{"formula": "K2HgSn", "sg": "Cmcm", "xc": "PBE", "ΔH_f [eV atom⁻¹]": -0.27}
{"formula": "YCa3Sb3", "sg": "Cc", "xc": "r2SCAN+rVV10", "ΔH_f [eV atom⁻¹]": -1.30}
{"formula": "BiMgBaBr", "sg": "P-3m1", "xc": "r2SCAN+rVV10", "ΔH_f [eV atom⁻¹]": -1.39}
{"formula": "Ga2Ni3Mo2B2", "sg": "Cmmm", "xc": "PBE", "ΔH_f [eV atom⁻¹]": -0.35}
{"formula": "Lu2Fe2Ga11", "sg": "I4/mmm", "xc": "r2SCAN", "ΔH_f [eV atom⁻¹]": -0.24}
{"formula": "Hf2NbV6", "sg": "I41/amd", "case": "no spin", "xc": "PBE", "ΔH_f [eV atom⁻¹]": 0.01}
{"formula": "spinel silver tungstate", "xc": "r2SCAN+U", "ΔH_f [eV atom⁻¹]": -1.34, "experimental value": "Ag2WO4 (phase not stated): formation enthalpy -221.2 kcal/mol (298 K)"}
{"formula": "TlLuF6", "sg": "P-6", "xc": "r2SCAN", "ΔH_f [eV atom⁻¹]": -3.19}